{"formula": "lithium rhodium fluoride Li4RhF7", "sg": "F-43m", "xc": "r²SCAN shifted to the HSE06 gap", "refractive index at long wavelengths": 1.45, "electronic permittivity": 2.10, "refractive index at 589 nm": 1.46, "Abbe number": 59, "onset of direct absorption at 1 per μm [eV]": 4.79, "computed onset above band gap [eV]": 0.49}
{"formula": "Rb2PuHCl6", "sg": "P-1", "xc": "r²SCAN+U", "mean Bader basin volume (Rb) [Å³]": 28.5, "mean Bader basin volume (Pu) [Å³]": 21.2, "mean Bader basin volume (H) [Å³]": 2.8, "mean Bader basin volume (Cl) [Å³]": 35.5}
{"formula": "Y-Pd-In compound YPd3In2", "sg": "P-3m1", "xc": "r2SCAN meta-GGA", "electrons per atom (filled shells, Y 4d)": 2.0, "band centre from the Fermi level (filled shells, Y 4d) [eV]": -2.87, "electrons per atom (filled shells, Pd 4d)": 9.3, "band centre from the Fermi level (filled shells, Pd 4d) [eV]": -3.26, "electrons per atom (filled shells, In 5s)": 1.1, "band centre from the Fermi level (filled shells, In 5s) [eV]": -6.28}
{"formula": "La-Pt-In compound La2Pt4In5", "sg": "Fmmm", "xc": "r2SCAN meta-GGA", "absorption of a small sphere in water (400 to 700 nm) [μm²/μm³]": 18, "absorption of a small sphere in water (700 to 1350 nm) [μm²/μm³]": 6.6}
{"formula": "KTaI3Cl3", "sg": "R3m", "xc": "r²SCAN shifted to the HSE06 gap + SOC", "refractive index at 589 nm (across c)": 2.63, "refractive index at 589 nm (along c)": 2.38}
{"formula": "Remeika phase Pr3Rh4Sn13", "xc": "r2SCAN meta-GGA", "bulk modulus [GPa]": 92}
{"formula": "Nb-Mn-Ru compound Nb6Mn5Ru", "sg": "Immm", "xc": "r2SCAN meta-GGA", "field gradient Vzz (Ru) [×10²¹ V/m²]": 0.95, "field gradient's asymmetry (Ru)": 0.86, "quadrupole coupling size (Ru) [MHz]": 10.5, "highest NQR line (Ru) [MHz]": 2.85}
{"formula": "Ba2RhOF6", "sg": "Cc", "xc": "r²SCAN shifted to the HSE06 gap", "refractive index at long wavelengths": 2.36, "electronic permittivity": 5.55, "birefringence at long wavelengths": 1.627, "birefringence at 589 nm": 0.297, "onset of direct absorption at 1 per μm [eV]": 1.83, "computed onset above band gap [eV]": 0.00}
{"formula": "CsCeTeSe", "sg": "P-3m1", "xc": "r²SCAN+rVV10", "volume [Å³ per atom]": 38.2}
{"formula": "Ba-Zn compound Ba3Zn2", "sg": "P4/mmm", "xc": "r2SCAN meta-GGA", "nearest neighbours (Ba–Zn) [Å]": 3.48, "nearest neighbours (Ba–Ba) [Å]": 3.96}
{"formula": "Pd5Cu2Bi", "sg": "I4/mmm", "xc": "r2SCAN meta-GGA", "elastic constant (C11) [GPa]": 213, "elastic constant (C12) [GPa]": 117, "elastic constant (C13) [GPa]": 141, "elastic constant (C33) [GPa]": 177, "elastic constant (C44) [GPa]": 59.9, "elastic constant (C66) [GPa]": 38.9}
{"formula": "Mn-Ni-Pt compound MnNi4Pt4", "sg": "I4/mmm", "xc": "r2SCAN meta-GGA", "elastic constant (C11) [GPa]": 356, "elastic constant (C12) [GPa]": 108, "elastic constant (C13) [GPa]": 177, "elastic constant (C33) [GPa]": 307, "elastic constant (C44) [GPa]": 130, "elastic constant (C66) [GPa]": 61.3}
{"formula": "Nb-W-Mo compound Nb3WMo8", "sg": "Immm", "xc": "r2SCAN meta-GGA", "electrons per atom (filled shells, Nb 4d)": 4.1, "band centre from the Fermi level (filled shells, Nb 4d) [eV]": -2.49, "electrons per atom (filled shells, W 5d)": 4.8, "band centre from the Fermi level (filled shells, W 5d) [eV]": -2.78, "electrons per atom (filled shells, Mo 4d)": 5.2, "band centre from the Fermi level (filled shells, Mo 4d) [eV]": -2.60}
{"formula": "Cu2ZrSe2S", "sg": "C2/m", "xc": "r2SCAN meta-GGA", "distance to the next valence band [eV]": 0.11}
{"formula": "V-Fe-Pd compound VFe2Pd9", "sg": "P4/mmm", "xc": "r2SCAN meta-GGA", "volume [Å³ per atom]": 14.4}
{"formula": "Ba7B4S13", "sg": "C2/c", "xc": "r²SCAN+rVV10", "electrons per atom (filled shells, Ba 5p)": 6.0, "band centre from the valence band top (filled shells, Ba 5p) [eV]": -11.73, "electrons per atom (filled shells, B 2p)": 2.3, "electrons per atom (filled shells, S 3p)": 4.9, "band centre from the valence band top (filled shells, S 3p) [eV]": -1.72}
{"formula": "Tm-Ni-Pb compound Tm5NiPb3", "sg": "P63/mcm", "xc": "r2SCAN meta-GGA", "reflectance (450 nm) [%]": 51, "reflectance (550 nm) [%]": 45, "reflectance (633 nm) [%]": 51, "reflectance (650 nm) [%]": 51}
{"formula": "La6TeO12", "sg": "R-3", "xc": "GW (G0W0 from r²SCAN)", "computed band gap [eV]": 5.18}
{"formula": "Ti-Nb-Mo compound Ti3NbMo", "sg": "C2/m", "xc": "r2SCAN meta-GGA", "electrons per atom (filled shells, Ti 3d)": 2.9, "band centre from the Fermi level (filled shells, Ti 3d) [eV]": -1.24, "electrons per atom (filled shells, Nb 4d)": 4.4, "band centre from the Fermi level (filled shells, Nb 4d) [eV]": -1.74, "electrons per atom (filled shells, Mo 4d)": 5.5, "band centre from the Fermi level (filled shells, Mo 4d) [eV]": -1.86}
{"formula": "lanthanum cobalt telluride La3CoTe", "sg": "Pnma", "xc": "r²SCAN+rVV10", "states at Fermi level with spin-orbit coupling [per eV per atom]": 0.42}
{"formula": "La-Zn compound La5Zn", "sg": "P4/mmm", "xc": "r2SCAN meta-GGA", "elastic constant (C11) [GPa]": 57.5, "elastic constant (C12) [GPa]": 8.1, "elastic constant (C13) [GPa]": 22.0, "elastic constant (C33) [GPa]": 41.9, "elastic constant (C44) [GPa]": 29.0, "elastic constant (C66) [GPa]": 7.2}
{"formula": "Na2NpMoO6", "sg": "P21/c", "xc": "r²SCAN+U", "sizes of spin moments (with spin-orbit coupling, Np) [μB]": 1.21, "sizes of spin moments (with spin-orbit coupling, Mo) [μB]": 0.99, "net spin moment (with spin-orbit coupling) [μB per formula unit]": 2.92}
{"formula": "Ca2FeO3Br", "sg": "P4/nmm", "xc": "r²SCAN+U+rVV10", "nearest neighbours (Fe–O) [Å]": 1.89, "nearest neighbours (Ca–O) [Å]": 2.21, "nearest neighbours (Ca–Br) [Å]": 3.04}
{"formula": "LiTlNpBr5", "sg": "C2/c", "xc": "r²SCAN+U", "computed least direct gap [eV]": 2.68, "computed band gap with spin-orbit coupling [eV]": 2.47}
{"formula": "CaSbS3", "sg": "Pnma", "xc": "r2SCAN meta-GGA", "nearest neighbours (Sb–S) [Å]": 2.47, "nearest neighbours (Ca–S) [Å]": 2.98}
{"formula": "NiPa2O6", "sg": "Pnnm", "xc": "r²SCAN+U", "hole mass (along b) [m_e]": 6.4, "hole mass (along c) [m_e]": 10}
{"formula": "C24H28Co2", "sg": "P-1", "xc": "HSE06 hybrid DFT", "computed least direct gap [eV]": 2.65}
{"formula": "LuAsP4", "sg": "P21/m", "xc": "r2SCAN meta-GGA", "electrons per atom (filled shells, As 4p)": 3.5, "band centre from the valence band top (filled shells, As 4p) [eV]": -2.86, "electrons per atom (filled shells, P 3p)": 3.5, "band centre from the valence band top (filled shells, P 3p) [eV]": -3.76}
{"formula": "Hf-Ir compound Hf3Ir5", "sg": "Cmmm", "xc": "r2SCAN meta-GGA", "mean interband ε2 from 800 to 2500 nm": 32}
{"formula": "Zr-Mo-Ir compound Zr2MoIr", "sg": "P4/mmm", "xc": "r2SCAN meta-GGA", "mean interband ε2 from 800 to 2500 nm": 40}
{"formula": "barium iron oxide BaFe2O4", "sg": "Cmc21", "observed": "Néel temperature 880 K (orthorhombic)", "xc": "r2SCAN meta-GGA", "Neel temperature [K]": 909, "mean field temperature [K]": 1560, "Curie Weiss temperature [K]": -1490}
{"formula": "TiTa3C2As2", "sg": "P3m1", "xc": "r2SCAN meta-GGA", "volume [Å³ per atom]": 13.9}